Simulation summary

compound & symmetry & case & functional & result \\
\hline
trifluoramine & R3m & - & r²SCAN+rVV10, harmonic & lowest Γ-point optical phonon frequency (r2SCAN, negative if imaginary) 43 cm^-1; largest vibrational wavenumber at the Brillouin-zone centre (r2SCAN, LO shift omitted) 1044 cm^-1; r2SCAN frequency of the softest cell-doubling mode (imaginary shown as negative) -29 cm^-1; softest unstable phonon frequency calculated with the r2SCAN functional (negative, or 0 if there is none) -29 cm^-1; ω_max (r2SCAN) 1060 cm^-1 \\
CsBaP & P4/nmm & element: Ba & r²SCAN+rVV10, harmonic & lowest Γ-point optical phonon frequency (r2SCAN, negative if imaginary) 26 cm^-1; largest vibrational wavenumber at the Brillouin-zone centre (r2SCAN, LO shift omitted) 207 cm^-1; r2SCAN frequency of the softest cell-doubling mode (imaginary shown as negative) -5 cm^-1; ω_max (r2SCAN) 232 cm^-1 \\
B₉Cd₂N₉ & P2/m & - & r²SCAN+rVV10, harmonic & lowest Γ-point optical phonon frequency (r2SCAN, negative if imaginary) -1 cm^-1; largest vibrational wavenumber at the Brillouin-zone centre (r2SCAN, LO shift omitted) 1504 cm^-1; r2SCAN frequency of the softest cell-doubling mode (imaginary shown as negative) -40 cm^-1; softest unstable phonon frequency calculated with the r2SCAN functional (negative, or 0 if there is none) -40 cm^-1; ω_max (r2SCAN) 1606 cm^-1 \\
HfTaPS & Imm2 & - & r²SCAN, harmonic & lowest Γ-point optical phonon frequency (r2SCAN, negative if imaginary) 125 cm^-1; largest vibrational wavenumber at the Brillouin-zone centre (r2SCAN, LO shift omitted) 400 cm^-1; r2SCAN frequency of the softest cell-doubling mode (imaginary shown as negative) 66 cm^-1; softest unstable phonon frequency calculated with the r2SCAN functional (negative, or 0 if there is none) 0 cm^-1; ω_max (r2SCAN) 406 cm^-1; average phonon frequency ⟨ω⟩ calculated with r2SCAN 242 cm^-1 \\
Ta4MoSe10 & P-3m1 & - & r²SCAN+rVV10, harmonic & lowest Γ-point optical phonon frequency (r2SCAN, negative if imaginary) 13 cm^-1; largest vibrational wavenumber at the Brillouin-zone centre (r2SCAN, LO shift omitted) 300 cm^-1; r2SCAN frequency of the softest cell-doubling mode (imaginary shown as negative) -186 cm^-1; most negative phonon frequency with r2SCAN+rVV10 (imaginary shown as negative, 0 if no mode is imaginary) -186 cm^-1; ω_max (r2SCAN) 300 cm^-1 \\
TiMoSi4 & F222 & - & r²SCAN, harmonic & lowest Γ-point optical phonon frequency (r2SCAN, negative if imaginary) 198 cm^-1; largest vibrational wavenumber at the Brillouin-zone centre (r2SCAN, LO shift omitted) 454 cm^-1; r2SCAN frequency of the softest cell-doubling mode (imaginary shown as negative) 130 cm^-1; softest unstable phonon frequency calculated with the r2SCAN functional (negative, or 0 if there is none) 0 cm^-1; ω_max (r2SCAN) 454 cm^-1; average phonon frequency ⟨ω⟩ calculated with r2SCAN 290 cm^-1 \\
dilithium metasilicate & Cmc2₁ & - & r²SCAN, harmonic & lowest Γ-point optical phonon frequency (r2SCAN, negative if imaginary) 210 cm^-1; largest vibrational wavenumber at the Brillouin-zone centre (r2SCAN, LO shift omitted) 1036 cm^-1; r2SCAN frequency of the softest cell-doubling mode (imaginary shown as negative) 119 cm^-1; softest unstable phonon frequency calculated with the r2SCAN functional (negative, or 0 if there is none) 0 cm^-1; ω_max (r2SCAN) 1147 cm^-1; average phonon frequency ⟨ω⟩ calculated with r2SCAN 488 cm^-1 \\
O₈Sc₄Ti & Amm2 & - & r²SCAN, harmonic & lowest Γ-point optical phonon frequency (r2SCAN, negative if imaginary) 60 cm^-1; largest vibrational wavenumber at the Brillouin-zone centre (r2SCAN, LO shift omitted) 721 cm^-1; r2SCAN frequency of the softest cell-doubling mode (imaginary shown as negative) 21 cm^-1; softest unstable phonon frequency calculated with the r2SCAN functional (negative, or 0 if there is none) 0 cm^-1; ω_max (r2SCAN) 820 cm^-1; average phonon frequency ⟨ω⟩ calculated with r2SCAN 382 cm^-1 \\